DFT results

Task: estimate the HSE06 result for a vacancy of O in rutile TiO2 (space group P42/mnm) (charge +1, spin 1/2, about Cs symmetry) (remark: the defect's images may have set the spin's place; its structure isn't quite that of the measured centre).
Answer: sum of O atomic spin populations 0.05 electrons and sum of Ti atomic spin populations 0.95 electrons

Q: What does PBEsol on HSE06 geometries give for the Sn$_{\mathrm{Si}}$ defect in α-quartz SiO$_{2}$ (space group P3$_{2}$21, no. 154) (charge -1, spin 1/2, about C1 symmetry) (remark: a lower, rearranged state exists)?
A: The sum of O atomic spin populations is 0.57 electrons, the sum of Si atomic spin populations is 0.03 electrons and the sum of Sn atomic spin populations is 0.40 electrons.

Task: estimate the r2SCAN on HSE06 geometries result for the O$_{\mathrm{i}}$ defect in C-type Y$_{2}$O$_{3}$ (charge +1, spin 1/2, about C1 symmetry).
Answer: sum of O atomic spin populations 1.02 electrons and sum of Y atomic spin populations -0.02 electrons

Task: estimate the PBEsol on HSE06 geometries result for Pt on Si's site next to interstitial O in diamond cubic Si (space group Fd-3m) (charge -1, spin 1/2, about Cs symmetry) (remark: not a gapped ground state in this method; sensitive to the k-mesh).
Answer: sum of O atomic spin populations 0.00 electrons, sum of Pt atomic spin populations 0.10 electrons and sum of Si atomic spin populations 0.89 electrons

Q: What does PBEsol on HSE06 geometries give for the Vac$_{\mathrm{Zn}}$ defect in ZnO (charge +1, spin 3/2, about C3v symmetry)?
A: The sum of O atomic spin populations is 2.60 electrons and the sum of Zn atomic spin populations is 0.40 electrons.

Q: What does HSE06 give for Sn on Zr's site in monoclinic ZrO2 (space group P21/c) (charge +1, spin 1/2, about C1 symmetry)?
A: The sum of O atomic spin populations is 1.04 electrons, the sum of Sn atomic spin populations is -0.01 electrons and the sum of Zr atomic spin populations is -0.03 electrons.

Q: What does PBEsol on HSE06 geometries give for the Vac$_{\mathrm{Sn}}$ defect in rutile SnO$_{2}$ (space group P4$_{2}$/mnm, no. 136) (charge -2, spin 1, about Ci symmetry) (remark: this charge is never the stable one)?
A: The sum of O atomic spin populations is 2.04 electrons and the sum of Sn atomic spin populations is -0.04 electrons.